Calculated properties

compound  symmetry  case  theory  remark  result
HfCoNiSi3  R3m  at 2 GPa  r2SCAN  -  relative volume variation -1.146 %
CoCaLiH6  No. 216  biaxial ε_∥ = +2%, (110) plane  r2SCAN  -  static dielectric constant 12.8
Hg4Se3Te  R3m  -1.2% biaxial strain in the (11-20) plane  PBEsol  -  mean atomic volume 29.9 Å³ per atom
AlGaIn2SbAs2P  No. 8  -  rMS-RPBEl  -  mean atomic volume 27.0 Å³ per atom
Al2B4N3P3  No. 21  -1.5% axial strain in the [100] direction  MN12-SX  -  computed minimum direct band gap 1.457 eV
Hf3NbRh2  P4/mmm  -  HSE06  -  N(E) within ~0.2 eV of E_F 0.621 states/eV per atom
IrV3GeSi3  No. 146  -  r2SCAN  -  lowest zone-center optical phonon frequency (negative if imaginary) 125.0 1/cm
VCsOBrCl3  No. 1  under biaxial strain of +2% in the (100) plane, other dimensions fixed  r2SCAN  -  nearest-neighbor distance averaged over all atoms 2.280 Å; shortest Cl–neighbor distance in the first coordination shell 2.254 Å; longest Cl bond length in the first coordination shell 2.295 Å
monoclinic NbAlO4  No. 12  biaxial ε_∥ = -1%, (001) plane  PET-MAD-S 1.6+D3(BJ) (machine-learned potential)  -  mean atomic volume 11.5 Å³ per atom
LaOBr  P4/nmm  -  HSE06  doubtful: it includes the strain energy of another functional's geometry  formation energy per atom -3.23 eV/atom
Ta2CSi  No. 31  -  r2SCAN  -  mean atomic volume 14.1 Å³ per atom
WZrCrN3  No. 156  -  PET-OMat-S (machine-learned potential)  -  formation energy per atom -0.72 eV/atom
Hf2FeLiO6  No. 146  -  r2SCAN  -  net magnetic moment μ 0.50 Bohr magnetons per atom
AlCuCoTa  No. 216  -  HSE06  -  computed minimum direct band gap 1.236 eV
Rh2YGeAs  No. 107  -  r2SCAN+SOC  -  N(E) within ~0.2 eV of E_F 0.547 states/eV per atom
Al3Cu2CoCa3Sr3  No. 8  2 GPa  HSE03+SOC  -  mean atomic volume 29.0 Å³ per atom